DFT results

crystal & space group & case & theory & result \\
\hline
hydroxylated monoclinic HfO2(001) surface (7.6 bridging OH/nm²) & - & O atom (bonded to Mo, and to Hf of the surface) of intact adsorbed MoO2Cl2, coverage 0.95 × 10¹⁴ cm⁻² & r2SCAN on r2SCAN+rVV10 geometries & Bader charge of O (ground state) -0.92 e; Bader charge of O (with the core hole, counting its charge) -0.63 e; adsorbate's gain of Bader electrons with the core hole (which overstates the charge transfer) 0.28 \\
β-gallia & C2/m & substitutional Br on the O site, charge state +1, at the O site coordinated by 3 Ga at 1.84–1.94 Å & r2SCAN & Bader charge of O (mean over 4 atoms 3.1 Å from the defect's centre) -1.29 e; Bader charge of Ga (mean over 2 atoms 3.1 Å from the defect's centre) 1.91 e; Bader charge of O (one atom 3.2 Å from the defect's centre) -1.29 e \\